Simulation summary

| crystal | case | method | remark | binding energy to the surface (negative if bound) [eV] |
|---|---|---|---|---|
| BuNH2 adsorbed on dried amorphous SiO2, with strained, exposed Si and 1.4 free OH per nm² | adsorbed as the whole molecule, 0.69 per square nanometre | ωB97M-V//r2SCAN+rVV10 | the same calculation in r2SCAN+rVV10 missed its lab check; one small patch, and a learned potential made the glass; the surface is metastable, as it has a lower form | -2.13 |